Computed values

Within PBEsol with the coupling to phonons, CoPdBe2 in P4/mmm is found to have a linear specific heat coefficient of 3.22 mJ/(mol K²).
LiScZrRu in F-43m was studied in PBEsol with the coupling to phonons, where its linear specific heat coefficient equals 9.33 mJ/(mol K²).
Within PBEsol with the coupling to phonons, Ac3PdPt2Sn3 in P-62m is found to have a linear specific heat coefficient of 8.22 mJ/(mol K²).
CaRh2B2N in I4/mmm was studied in PBEsol with the coupling to phonons, where its linear specific heat coefficient equals 5.31 mJ/(mol K²).
HfZrCu in Ima2 was studied in PBEsol with the coupling to phonons, where its linear specific heat coefficient equals 26.52 mJ/(mol K²).
ThAu2Si2 in I4/mmm was studied in PBEsol with the coupling to phonons, where its linear specific heat coefficient equals 5.38 mJ/(mol K²).
rocksalt yttrium monobismuthide was studied in PBEsol with the coupling to phonons, where its linear specific heat coefficient equals 0.81 mJ/(mol K²).
Hf3ZrN4 in Pm-3m was studied in PBEsol with the coupling to phonons, where its linear specific heat coefficient equals 9.75 mJ/(mol K²).
Within PBEsol with the coupling to phonons, Ti2AlO in P63/mmc is found to have a linear specific heat coefficient of 10.66 mJ/(mol K²).
ThPd5 in P-62m was studied in PBEsol with the coupling to phonons, where its linear specific heat coefficient equals 5.46 mJ/(mol K²).
Within PBEsol with the coupling to phonons, YRhH3 in Pm-3m is found to have a linear specific heat coefficient of 5.70 mJ/(mol K²).
CaCu5 in P6/mmm was studied in PBEsol with the coupling to phonons, where its linear specific heat coefficient equals 6.60 mJ/(mol K²).
CsCl-type MgRh in Pm-3m was studied in PBEsol with the coupling to phonons, where its linear specific heat coefficient equals 2.73 mJ/(mol K²).
Within PBEsol with the coupling to phonons, BaSrGa4 in P6/mmm is found to have a linear specific heat coefficient of 12.96 mJ/(mol K²).
Within PBEsol with the coupling to phonons, Ti3TaIn2C2 in P3m1 is found to have a linear specific heat coefficient of 6.74 mJ/(mol K²).
Within PBEsol with the coupling to phonons, BaIr2As2 in I4/mmm is found to have a linear specific heat coefficient of 11.47 mJ/(mol K²).